Calculated properties

When amorphous germanium-antimony-selenium (23 at.% Ge, 18 at.% Sb and 59 at.% Se) is calculated with r²SCAN+rVV10 (remark: a learned potential made the glass), the harmonic heat capacity (100 K) is 0.211 J/(g K), the harmonic heat capacity (150 K) is 0.247 J/(g K), the harmonic heat capacity (200 K) is 0.265 J/(g K), the harmonic heat capacity (250 K) is 0.274 J/(g K), the harmonic heat capacity (300 K) is 0.280 J/(g K) and the harmonic heat capacity (400 K) is 0.285 J/(g K). When iron-nickel-niobium-boron metallic glass (51 at.% Fe, 18 at.% Ni, 11 at.% Nb and 20 at.% B) is calculated with r2SCAN meta-GGA (remark: a learned potential made the glass), the harmonic heat capacity (500 K) is 0.455 J/(g K) and the harmonic heat capacity (600 K) is 0.463 J/(g K). We ran r²SCAN+rVV10 on amorphous Zr66Al22Ti12 oxide (remark: a learned potential made the glass) and found that its harmonic heat capacity (100 K) is 0.183 J/(g K), its harmonic heat capacity (150 K) is 0.299 J/(g K), its harmonic heat capacity (200 K) is 0.393 J/(g K), its harmonic heat capacity (250 K) is 0.464 J/(g K), its harmonic heat capacity (300 K) is 0.516 J/(g K) and its harmonic heat capacity (400 K) is 0.583 J/(g K). We ran r²SCAN+rVV10 on a-Si₂₁.₉K₁₂.₁B₆.₅O₅₉.₅ (remark: a learned potential made the glass) and found that its harmonic heat capacity (100 K) is 0.337 J/(g K), its harmonic heat capacity (150 K) is 0.472 J/(g K), its harmonic heat capacity (200 K) is 0.582 J/(g K), its harmonic heat capacity (250 K) is 0.673 J/(g K), its harmonic heat capacity (300 K) is 0.750 J/(g K) and its harmonic heat capacity (400 K) is 0.867 J/(g K). We ran r²SCAN+rVV10 on a-Hf₂₅.₅Al₆.₅Si₂.₄O₆₅.₆ (remark: a learned potential made the glass) and found that its harmonic heat capacity (500 K) is 0.373 J/(g K) and its harmonic heat capacity (600 K) is 0.388 J/(g K). We ran r²SCAN+rVV10 on a-Hf₁₃.₈Al₁₂Si₉.₅O₆₄.₇ (remark: a learned potential made the glass) and found that its harmonic heat capacity (100 K) is 0.150 J/(g K), its harmonic heat capacity (150 K) is 0.236 J/(g K), its harmonic heat capacity (200 K) is 0.308 J/(g K), its harmonic heat capacity (250 K) is 0.365 J/(g K), its harmonic heat capacity (300 K) is 0.411 J/(g K) and its harmonic heat capacity (400 K) is 0.474 J/(g K). We ran r²SCAN+rVV10 on amorphous gallium-selenium (16 at.% Ga and 84 at.% Se) (remark: a learned potential made the glass) and found that its harmonic heat capacity (100 K) is 0.228 J/(g K), its harmonic heat capacity (150 K) is 0.269 J/(g K), its harmonic heat capacity (200 K) is 0.289 J/(g K), its harmonic heat capacity (250 K) is 0.300 J/(g K), its harmonic heat capacity (300 K) is 0.306 J/(g K) and its harmonic heat capacity (400 K) is 0.313 J/(g K). We ran r2SCAN meta-GGA on nickel-zirconium-phosphorus metallic glass (82 at.% Ni, 7 at.% Zr and 11 at.% P) (remark: a learned potential made the glass) and found that its harmonic heat capacity (100 K) is 0.235 J/(g K), its harmonic heat capacity (150 K) is 0.314 J/(g K), its harmonic heat capacity (200 K) is 0.357 J/(g K), its harmonic heat capacity (250 K) is 0.380 J/(g K), its harmonic heat capacity (300 K) is 0.395 J/(g K) and its harmonic heat capacity (400 K) is 0.410 J/(g K).